formula & space group & system & functional & remark & result \\
\hline
InGa$_3$Al$_2$N$_6$ & C222 & - & HSE06 & - & computed band gap E$_g$ 3.0 eV \\
In$_2$Al & P4/mmm & - & rev-vdW-DF2 & - & density of states within about 0.2 eV of the Fermi energy 0.439 states/eV per atom \\
Ti$_2$V$_3$Mn & R$\bar{3}$m & - & r2SCAN & - & density of states within about 0.2 eV of the Fermi energy 1.191 states/eV per atom \\
ZnTaNO2 & I4/mcm & - & r2SCAN+D3(BJ) & - & volume per atom 11 Å³/atom \\
NaInSnF$_6$ & P312 & - & HSE06 & without LO-TO splitting & highest Γ-point phonon frequency 555 cm⁻¹ \\
ScIn$_3$Ga$_2$N$_6$ & P3m1 & - & PBEsol & - & CBM effective mass 0.12 m_0 \\
HfTaPt$_{10}$ & C2/m & -2% equibiaxial strain in (001) & CHGNet 0.3.0 (machine-learned potential) & without LO-TO splitting & highest Γ-point phonon frequency 153 cm⁻¹ \\
Al$_2$InGa$_2$As$_5$ & Cm & under biaxial strain of +2.4% in the (010) plane, other dimensions fixed & PET-OMAD-S+D3(BJ) (machine-learned potential) & - & lowest zone-center optical phonon frequency (negative if imaginary) 48.81 cm⁻¹ \\